| compound | symmetry | case | method | remark | result |
|---|---|---|---|---|---|
| molybdenum nitride Mo$_{3}$N$_{2}$ | R$\bar{3}$m | - | MS0 | - | average DOS within approximately ±0.2 eV of the Fermi level 0.511 states/eV per atom |
| intermetallic LaPdGa$_{3}$ | I4mm | - | SOGGA | - | average DOS within approximately ±0.2 eV of the Fermi level 0.440 states/eV per atom |
| BaCuAs2 | R-3m | on the lattice of BaRhAs2 | r2SCAN+SOC | - | average DOS within approximately ±0.2 eV of the Fermi level 0.546 states/eV per atom; Fermi velocity averaged over the Fermi surface 5.316 10⁵ m/s |
| TiGe | P4/mmm | - | optB88-vdW | - | average DOS within approximately ±0.2 eV of the Fermi level 0.600 states/eV per atom |
| hafnium ruthenium nitride Hf$_{2}$RuN | Immm | - | DFT-r2SCAN | - | average DOS within approximately ±0.2 eV of the Fermi level 0.709 states/eV per atom; Fermi velocity averaged over the Fermi surface 3.165 10⁵ m/s; shear modulus (VRH average) 82.28 GPa; VRH-averaged elastic modulus E 213.2 GPa; Voigt-Reuss-Hill Poisson ratio ν$_{VRH}$ 0.295; aggregate compressional wave velocity V$_{P}$ 4.753 km s⁻¹ |
| intermetallic Ti$_{2}$TaRe$_{3}$ | P3m1 | - | DFT-r2SCAN | - | average DOS within approximately ±0.2 eV of the Fermi level 0.637 states/eV per atom; polarization-averaged intraband plasma energy 4.571 eV; ω$_{p}$ (basal plane) 4.655 eV; ω$_{p}$ ∥ c 4.397 eV; bulk resistivity × MFP, directional mean 11.21 10⁻¹⁶ Ω m²; (ρλ)_ab 10.87 10⁻¹⁶ Ω m² |
| YCuIn5 | P4/mmm | - | vdW-DF3-opt2 | - | average DOS within approximately ±0.2 eV of the Fermi level 0.452 states/eV per atom |
| intermetallic Zr$_{2}$Co | I4/mcm | - | SCAN+rVV10 | - | average DOS within approximately ±0.2 eV of the Fermi level 1.071 states/eV per atom |
| zirconium silver oxide ZrAg$_{5}$O$_{3}$ | P31m | - | optB88-vdW | - | average DOS within approximately ±0.2 eV of the Fermi level 0.153 states/eV per atom |
| In$_{2}$CO | P$\bar{4}$m2 | - | DFT-r2SCAN | - | average DOS within approximately ±0.2 eV of the Fermi level 0.077 states/eV per atom |
| intermetallic TiRuGa | P$\bar{6}$2m | - | HISS | - | average DOS within approximately ±0.2 eV of the Fermi level 0.183 states/eV per atom |
| L12 TiPd3 | Pm-3m | -1.5% biaxial strain in the (111) plane | HISS | doubtful: the average over energy may be far from the value at the Fermi level itself, and can even change the other way | average DOS within approximately ±0.2 eV of the Fermi level 0.279 states/eV per atom |
| intermetallic MoNiCu$_{2}$ | P4mm | - | DFT-PBEsol | doubtful: the average over energy may be far from the value at the Fermi level itself, and can even change the other way | average DOS within approximately ±0.2 eV of the Fermi level 0.685 states/eV per atom |
| intermetallic SrBa$_{2}$Zn$_{2}$Ga$_{2}$ | R$\bar{3}$m | - | DFT-r2SCAN | - | average DOS within approximately ±0.2 eV of the Fermi level 0.770 states/eV per atom |
| intermetallic Fe$_{5}$NiGa$_{2}$ | I4/mmm | (100) biaxial strain, ε = -3% | PBEsol+SOC | - | average DOS within approximately ±0.2 eV of the Fermi level 0.753 states/eV per atom; max. atomic spin moment m$_{s}$ 2.332 Bohr magnetons; magnitude of the largest atomic orbital magnetic moment 0.062 Bohr magnetons |
| infinite-layer LaNiO$_{2}$ | - | (001) biaxial strain, ε = -2.4% | HSEsol | - | average DOS within approximately ±0.2 eV of the Fermi level 0.081 states/eV per atom; electron spin polarization in an energy window around E$_{F}$ 65.56 %; max. atomic spin moment m$_{s}$ 0.944 Bohr magnetons |
| Ta2Mo3Ni | R-3m | on the lattice of Ta2V3Ni | HSE03+SOC | - | average DOS within approximately ±0.2 eV of the Fermi level 0.887 states/eV per atom |
| α-TiPt | - | +4.5% strain along [001], no Poisson relaxation | DFT-r2SCAN | - | average DOS within approximately ±0.2 eV of the Fermi level 0.879 states/eV per atom; Fermi velocity averaged over the Fermi surface 3.687 10⁵ m/s; E(ε) − E(0) 29.84 meV/atom; uniaxial normal stress (compression negative) 12.66 GPa |
| YPt2Al | R-3m | - | SCAN | - | average DOS within approximately ±0.2 eV of the Fermi level 0.461 states/eV per atom; Fermi velocity averaged over the Fermi surface 6.502 10⁵ m/s |
| gamma-MoC | P-6m2 | +2% biaxial strain in the (0001) plane | WC+SOC | - | average DOS within approximately ±0.2 eV of the Fermi level 0.230 states/eV per atom; Fermi velocity averaged over the Fermi surface 5.457 10⁵ m/s |
| MgTi4AlC2 | P-6m2 | - | SOGGA | - | average DOS within approximately ±0.2 eV of the Fermi level 0.610 states/eV per atom |
| intermetallic Zr$_{2}$Zn$_{3}$In | Pmm2 | - | DFT-PBEsol | - | average DOS within approximately ±0.2 eV of the Fermi level 0.539 states/eV per atom |
| intermetallic TiNi$_{2}$Al$_{3}$ | P$\bar{3}$m1 | fixed CoNi$_{2}$Al$_{3}$ cell | DFT-HSE06 | - | average DOS within approximately ±0.2 eV of the Fermi level 0.371 states/eV per atom |
| intermetallic ScRhCu$_{2}$ | P4/mmm | - | DFT-HSE06 | - | average DOS within approximately ±0.2 eV of the Fermi level 0.151 states/eV per atom |